{"compound": "K2Ti2O5", "space_group": "C2/m", "method": "r²SCAN+U", "formation enthalpy [eV per atom]": -2.9}
{"compound": "rock-salt CsF", "space_group": "Fm-3m, #225", "method": "r²SCAN0", "formation enthalpy [eV per atom]": -2.9, "lab value": "formation enthalpy = -530.8 kJ/mol (B1, 298 K)"}
{"compound": "ZnSr4OS4", "space_group": "R-3m, #166", "system": "non-spin-polarized", "method": "r²SCAN", "formation enthalpy [eV per atom]": -2.2}
{"compound": "LiNaF2", "space_group": "Pna21, #33", "method": "r²SCAN", "formation enthalpy [eV per atom]": -3.0}
{"compound": "AlRe2Ti", "space_group": "Fm-3m, #225", "method": "r²SCAN", "formation enthalpy [eV per atom]": -0.2}
{"compound": "SnAgSbSe3", "space_group": "P3m1, #156", "method": "r²SCAN+rVV10", "formation enthalpy [eV per atom]": -0.3}
{"compound": "UPSe", "space_group": "P4/nmm", "method": "r²SCAN+rVV10", "formation enthalpy [eV per atom]": -1.3}
{"compound": "AlLaF6", "space_group": "R-3m, #166", "method": "r²SCAN", "formation enthalpy [eV per atom]": -4.1}
{"compound": "TlBiSe2", "space_group": "R-3m", "method": "optB86b-vdW", "formation enthalpy [eV per atom]": -0.4}
{"compound": "H6O2LiAlF6", "space_group": "P-3m1, #164", "method": "r²SCAN+rVV10", "formation enthalpy [eV per atom]": -2.2}
{"compound": "ZnGe3As2", "space_group": "I-4m2, #119", "method": "rev-vdW-DF2", "formation enthalpy [eV per atom]": -0.1}
{"compound": "Zn2NF", "space_group": "I41/amd, #141", "method": "r²SCAN", "formation enthalpy [eV per atom]": -0.9}